Computed values

With PBEsol, we obtain for La3EuPo4 in Pm-3m (remark: doubtful) a mixing energy relative to EuPo and LaPo in the Fm-3m structure of 10.44 meV per atom.